Computed values

1. low-density a-InGaZnO4 (ρ = 5.24 g/cm³), Ga atom (bonded to 4 O; 2.79 Å from the defect) at an O vacancy holding one H (charge -1; as H on metal; the missing O was bonded to 2 In and 1 Zn; nearest metals In at 1.6 Å, In at 1.8 Å, Zn at 2.2 Å, Zn at 2.6 Å and In at 3.4 Å): r²SCAN (remark: such values missed their lab check; a learned potential made the glass; metals trap two of the electrons, and in HSE06 such forms are almost never as stable as charge +1) ⁷¹Ga quadrupole coupling C_Q (eQV_zz/h) 20.5 MHz, quadrupolar asymmetry parameter ηQ 0.67
2. a-InGaZnO (In:Ga:Zn = 1:3:2), Ga atom (bonded to 5 O at 1.84 to 2.16 Å), defect-free quenched configuration #4: r²SCAN (remark: such values missed their lab check; a learned potential made the glass) ⁷¹Ga quadrupole coupling C_Q (eQV_zz/h) 22.4 MHz, quadrupolar asymmetry parameter ηQ 0.46
3. amorphous-phase Ga2O3, Ga atom (bonded to 4 O at 1.83 to 1.85 Å), defect-free quenched configuration #2: HSE06 on r2SCAN geometries (remark: such values missed their lab check; a learned potential made the glass) ⁷¹Ga quadrupole coupling C_Q (eQV_zz/h) 13.3 MHz